Computed values

[HSE06 (partly with r²SCAN force constants) + T-matrix and Boltzmann transport] cubic In2O3, P_{i}, q = +5, defect density 1×10²⁰ cm⁻³, without phonon-carrier scattering (remark: the same calculation in r2SCAN missed its lab check on dopants that give free carriers; the defect's scattering is probably a little low; rough, as an atom is too loosely held to be harmonic): mean phonon-defect scattering rate at 0.5 THz (force-constant perturbation only) = 2.1 ns⁻¹, mean phonon-defect scattering rate at 1 THz (force-constant perturbation only) = 97 ns⁻¹, mean phonon-defect scattering rate at 1.5 THz (force-constant perturbation only) = 220 ns⁻¹, mean phonon-defect scattering rate at 2 THz (force-constant perturbation only) = 220 ns⁻¹, mean phonon-defect scattering rate at 3 THz (force-constant perturbation only) = 230 ns⁻¹, mean phonon-defect scattering rate at 4 THz (force-constant perturbation only) = 210 ns⁻¹
[r²SCAN+rVV10] EtSH adsorbed on Pt(111), with a quarter layer of O in fcc hollows (2×2), coverage 0.94 per nm², intact (remark: not checked against measurements): adsorption energy, negative when adsorption is favourable = -1.63 eV
[transition-state theory on RPBE-D3(0) on r²SCAN+rVV10 geometries] isolated P atom on free-standing pristine single-layer 1H-MoS2 (remark: not checked against measurements; the atom probably desorbs more easily than it passes; rough, by a factor of ten or more; no tunnelling): base-10 logarithm of the through-sheet barrier-crossing rate in s⁻¹ (from the landing position, 25 °C) = -43.9, base-10 logarithm of the through-sheet barrier-crossing rate in s⁻¹ (from the landing position, 400 °C) = -13.0
[r2SCAN] wurtzite GaN, F_{i}–v_{Ga} complex, total spin moment of 0 μB in the -2 charge state and 1 μB in the -3 charge state (remark: one charge is never the lowest (negative U)): ΔQ (-2/-3) = 6.37 amu^½ Å, maximum ionic displacement between the -2 and -3 charge states = 1.23 Å